DFT results

PBEsol on HSE06 geometries gives fluorine substituting for carbon neighboring vanadium substituting for silicon in 4H-carborundum (4H polytype, charge +2, spin 1, on the hexagonal site of C and the quasi-cubic site of Si, about C1 symmetry, nucleus: F with 1 Si at 1.86 Å and 1 V at 2.06 Å, part of the defect, 2.06 Å from the atom with the most spin) a net spin on the atom (in its Voronoi cell) of 0.064 electrons.

PBEsol on HSE06 geometries gives Lu on Hf's site next to Ta on Hf's site in monoclinic HfO2 [P21/c] (charge -1, spin 1/2, about C1 symmetry, nucleus: Lu with 7 O at 2.15 to 2.35 Å, part of the defect, 3.3 Å from the atom with the most spin) a net spin on the atom (in its Voronoi cell) of 0.002 electrons.

PBEsol on HSE06 geometries gives the (C_Si + In_Si) complex in elemental silicon (charge 0, spin 1/2, about Cs symmetry, nucleus: Si with 3 Si at 2.33 to 2.35 Å and 1 In at 2.56 Å, 4.05 Å from the atom with the most spin) (remark: the cell is far too small for this state) a net spin on the atom (in its Voronoi cell) of 0.009 electrons.

DD-PBE0 on HSE06 geometries gives the point defect Ir_Sn in rutile stannic oxide (charge +2, spin 1/2, about D2h symmetry, nucleus: Sn with 6 O at 2.04 to 2.24 Å, 3.77 Å from the atom with the most spin, mean of 4 alike) a net spin on the atom (in its Voronoi cell) of 0.002 electrons.

r²SCAN on HSE06 geometries gives Al on Hf's site next to W on Hf's site in HfZrO4 [Pc] (polar orthorhombic phase, Hf and Zr in alternate (001) planes, charge 0, spin 1/2, about C1 symmetry, nucleus: Zr with 7 O at 2.06 to 2.27 Å, 3.39 Å from the atom with the most spin) a net spin on the atom (in its Voronoi cell) of 0.009 electrons.